Crystal & Space group & Case & Functional & Remark & Result & observed \\
\hline
GeSi₂ & P6₃/mmc & - & HSE12 & - & theoretical widest gap near the Fermi level 0.968 eV; theoretical gap between filled and empty levels 0.968 eV & - \\
Ni₂Si₆Ti(101̄0) slab & P3̄m1 & 6.4-Å-thick slab & GGA-PBEsol & - & density of states within about 0.2 eV of the Fermi level 0.563 states/eV per atom & - \\
FeHf₃Ru₄ & P4/mmm & neutral hafnium vacancy (8-fold site), 32-atom cell, chemical potentials of the pure elements & GGA-PBEsol & - & formation energy 5.12 eV & - \\
Eu2RuH6 & Fm-3m & - & GGA-PBEsol & - & largest spin moment on one atom 6.725 μB & - \\
B₂Nb₃ & P4/mbm & - & r²SCAN & - & lattice constant a 6.208 Å; lattice constant c 3.292 Å; density 7.863 g/cm³; mean distance to the nearest neighbour 2.229 Å; shortest distance between two atoms 1.850 Å & a = 6.185, c = 3.28 Å (tetragonal), density = 7.95 g/cm³ (tetragonal, theoretical density) \\
CuGe₂IrLa(100) slab & I4̄m2 & 8.3-Å-thick slab & DFT-LDA & - & density of states within about 0.2 eV of the Fermi level 0.628 states/eV per atom & - \\
Cs2Pb2STe2 & C2/m & (010) surface, 13.1 Å film & HSE & - & theoretical band gap 1.47 eV & - \\
MgP₂ & Cmce & antimony replacing phosphorus (3-fold site), substituted fraction x = 1/48 & r2SCAN+rVV10 & - & substitution energy 1.02 eV & - \\
AlFeNi₄(100) slab & C2/m & 7.6-Å-thick slab & r²SCAN & doubtful & work function 4.39 eV & - \\
Ag₈As & I4/mmm & gold replacing silver (next to 10 Ag and 2 As), substituted fraction x = 1/24 & rVV10 & doubtful: it includes the strain energy of another functional's geometry & substitution energy -0.10 eV & - \\
Ag₆SnSr₂ & - & slab cut parallel to the (101̄0) plane, thickness ≈ 10 Å, indices referred to the ordered cell, Cu substituted for the outermost Ag & r²SCAN & - & work function 2.84 eV & - \\
Cu₃Mg₄Rh & P4/mmm & neutral hydrogen interstitial, 32-atom cell, chemical potentials of the pure elements & GGA-PBEsol & - & formation energy -0.20 eV & - \\
Ga₅In₃Sb₈ & P3m1 & neutral indium vacancy (site 3 of 3), 48-atom cell, chemical potentials of the pure elements & PET-OMat-S (machine-learned potential) & - & formation energy 1.75 eV & - \\
Ga2PSb & Cm & (010) surface, 8.2 Å film & HSE & - & surface energy 0.57 J/m2 & - \\
Ga3TeSeS & - & Al substituting for Ga (next to 1 Ga, 1 S and 2 Te) in a sheet, 16.7% Al & HISS & doubtful & electron affinity 3.39 eV & - \\
Y2Se3 & Fddd & (001) surface, 6.0 Å film & SG4 & - & electron affinity 3.15 eV & - \\